DFT results

- In2AlP2As (space group I-4m2, #119): PBEsol heat of formation -0.30 eV per atom